With DFT (PBEsol), we obtain for an isolated Mo adatom on C11b-phase MoSi2(112) with Si surface termination (top atoms shifted to the lowest form found in the cut's own cell) (remark: the same calculation in r2SCAN missed its lab check on pure metals' adatoms; a lower path may exist; may depend on the cell's size; uses lower magnetic states in which it wasn't relaxed; this form of the face wouldn't be stable in equilibrium; may not be converged with the cell's size) an Arrhenius activation energy for diffusion (formation + migration) in direction [11-1], stoichiometric material at 300 °C of 3.75 eV and an Ea of diffusion ⊥ [11-1], formation energy included, stoichiometric crystal at 300 °C of 3.76 eV.
Calculations on an isolated W adatom on C11b-phase WSi2(101) with Si surface termination (ideal cut, lowest-energy termination) with DFT (PBEsol) (remark: the same calculation in r2SCAN missed its lab check on pure metals' adatoms; a lower path may exist; this ideal face wouldn't be stable in equilibrium; may not be converged with the cell's size) yield an Ea of diffusion ⊥ [010], formation energy included, stoichiometric crystal at 300 °C of 4.20 eV.